{"formula": "SrTl2O4", "sg": "Pnma", "xc": "DFT (r2SCAN)", "magnetic moment per atom [μB per atom]": 0.00}
{"formula": "Sc3O", "sg": "P-3m1", "xc": "SCAN", "remark": "the magnetic order is undecided", "magnetic moment per atom [μB per atom]": 0.18}
{"formula": "VSr2O4", "sg": "I4/mmm", "xc": "r2SCAN+U", "magnetic moment per atom [μB per atom]": 0.00}
{"formula": "RhNaSi", "sg": "Pnma", "xc": "DFT (r2SCAN)", "magnetic moment per atom [μB per atom]": 0.00}
{"formula": "Ga5AgSe8", "sg": "P1", "xc": "r2SCAN+rVV10", "magnetic moment per atom [μB per atom]": 0.00}
{"formula": "UGdLaO6", "sg": "P21/m", "xc": "DFT (r2SCAN)", "magnetic moment per atom [μB per atom]": 0.00}
{"formula": "NdGeC6", "sg": "P6/mmm", "xc": "r2SCAN+D4", "remark": "4f moments left out", "magnetic moment per atom [μB per atom]": 0.00}
{"formula": "HfMn2Al5", "sg": "I4/mmm", "xc": "DFT (r2SCAN)", "magnetic moment per atom [μB per atom]": 0.70}